Computed values

* the reaction CH3OH* → CH3O* + H* on Ir(111) precovered with 3.1 acac per nm², 1.61 nm² cell, acac: acetylacetonate: RPBE//rev-vdW-DF2 (remark: the layer has a lower arrangement that the search missed; the layer rearranges into a higher form than its reference, and a lower one may exist; the search may have missed a lower arrangement of the layer; it binds differently on the clean surface; the clean surface's cell may differ in width) energy of the transition state less that on the clean surface, both relative to the gas 0.72 eV
* bond-breaking step that turns adsorbed SiHI into adsorbed SiI plus hydrogen adatom on Co/Si-terminated CoSi2(110): rev-vdW-DF2 (remark: not checked against measurements) reaction energy (each species adsorbed separately) -0.37 eV